Calculated properties

A Hf atom (bonded to 5 O at 2.05 to 2.22 Å; 2.1 Å from the defect's centre; 2.8 Å into the monoclinic HfO2(001) from the electrode's outer plane) at an O vacancy (4.5 Å into the monoclinic HfO2(001) from the electrode's outer plane) in a stack of TiN(111)/m-HfO2(001)/TiN(111) stack was studied in r2SCAN ΔSCF (remark: atoms' shifts narrowly missed their lab check; one small model of the interface; a final state screened by an electron from the metal, up to 1 eV under the poorly screened one; the oxide's binding energies are probably too high), where its difference of the Hf 4f binding energy from that of gaseous HfF4 (the solid's counted from the Fermi level, and the gas's from the vacuum level) equals -9.06 eV.
Within PBEsol ΔSCF on r2SCAN geometries, a Hf atom (bonded to 7 O at 1.97 to 2.34 Å; bonded to the added O; 2.8 Å into the monoclinic HfO2(010) from the electrode's outer plane) at interstitial O (3.8 Å into the monoclinic HfO2(010) from the electrode's outer plane) in a stack of monoclinic HfO2(010) film with Mo(110) top and bottom electrodes and 5.6 × 10¹⁴ cm⁻² of extra oxygen (remark: atoms' shifts narrowly missed their lab check; one small model of the interface; includes a wider rearrangement of the stack; atoms move off their sites; a final state screened by an electron from the metal, up to 1 eV under the poorly screened one; the oxide's binding energies are probably too high) is found to have a difference of the Hf 4f binding energy from that of gaseous HfF4 (the solid's counted from the Fermi level, and the gas's from the vacuum level) of -8.74 eV.